{"compound": "TaMoSe4", "space_group": "P2/m", "system": "at 1.5 GPa", "method": "LDA (VWN)", "density of states N(E) averaged over approximately EF ± 0.2 eV [states/eV per atom]": 0.533}